Computed values

| Compound | Space group | Case | Functional | Remark | Result |
|---|---|---|---|---|---|
| LiSn₂BiSe₄ | P2/m, monoclinic | Zn_Bi center, 1 in 4 | HSE | - | calculated occupied-unoccupied gap 0.000 eV |
| beta-OsP₄ | - | S_P center (site 4 of 6), 1 in 36 | revM06 | - | calculated occupied-unoccupied gap 2.490 eV; net spin magnetization integrated over the cell 1 μB; max. atomic spin moment ms 0.263 μB |
| Sr2Bi2O5 | Pnma | Ti substituting for Bi (site 2 of 2), 1 in 8 | HSE | - | calculated occupied-unoccupied gap 1.651 eV; net spin magnetization integrated over the cell 1 μB; max. atomic spin moment ms 0.404 μB |
| ordered SnS₀.₇₅Se₁.₂₅ | P3m1, trigonal | I_Se center (site 2 of 5), 1 in 15 | r2SCAN+D3(BJ) | - | calculated occupied-unoccupied gap 0.000 eV |
| LiLa₂FeO₆ | R3̄, rhombohedral | Au_Li center, 1 in 4 | HISS | not the ground state | calculated occupied-unoccupied gap 2.682 eV; net spin magnetization integrated over the cell 14 μB; max. atomic spin moment ms 3.442 μB |
| HfSiC₂ | P4̄m2, tetragonal | Liᵢ⁰ center, 32-atom cell | r²SCAN | - | calculated occupied-unoccupied gap 0.000 eV |
| Ba₂Sr₇ | P3̄1m, trigonal | Sr_Ba⁰ center, 27-atom cell | HSE | doubtful | calculated occupied-unoccupied gap 0.059 eV |
| wurtzite-stannite Cu₂ZnSnS₄ | - | substitutional vanadium on the Sn site, 1 in 4 | r²SCAN | - | calculated occupied-unoccupied gap 0.220 eV |
| InGa₅Al₂As₈ | R3m, rhombohedral | - | GGA-PBEsol | - | calculated occupied-unoccupied gap 0.131 eV |
| ZrTiSe2Te2 | - | neutral Te-on-Se antisite in a sheet, 36-atom cell | HSE | - | calculated occupied-unoccupied gap 0.017 eV |
| In₃Ga₃Al₂Sb₈ | Cm, monoclinic | Si_Ga center (site 1 of 3), 1 in 9 | r²SCAN | - | calculated occupied-unoccupied gap 0.000 eV |
| zinc-blende InSb | F4̄3m, cubic | Ge_In center, 1 in 16 | WC | - | calculated occupied-unoccupied gap 0.000 eV |